Computed values

Calculations on the (1 0 0) facet of Ba2CoB2O6 [C2/m, no. 12] (d_slab = 12.5 Å) with r²SCAN+rVV10 (remark: not the ground state) yield an ionization potential (IP) of 3.33 eV.

With SG4, we obtain for a neutral Se vacancy in a sheet of TeSe2 (36-atom cell) (remark: doubtful: the cells may differ in a second way, such as a distortion that only some of them made, so their differences needn't come from the stated change) an ionization potential (IP) of 5.22 eV.

With PBEsol, we obtain for the (1 0 0) facet of FrRb2TaTe4 [I-42m, no. 121] (d_slab = 8.7 Å) an ionization potential (IP) of 4.84 eV.

With LDA, we obtain for the (1 0 1) facet of MgZrN2 [I4_1/amd, no. 141] (d_slab = 8.0 Å) an ionization potential (IP) of 4.60 eV.

Calculations on the (001) surface of RhAsTe [P213] (15.4 Å film) with LDA yield an ionization potential (IP) of 5.06 eV.

With HSE12s, we obtain for the (10-10) facet of Ba2NiF6 [P-3m1, no. 164] (d_slab = 9.9 Å) an ionization potential (IP) of 7.01 eV.

With LDA, we obtain for the (11-20) facet of CsHSe [R3m, no. 160] (d_slab = 14.0 Å) an ionization potential (IP) of 4.22 eV.

With HSE06, we obtain for the (0 1 0) facet of Bi2Te2Se [P2_1/m, no. 11] (d_slab = 4.3 Å) an ionization potential (IP) of 5.65 eV.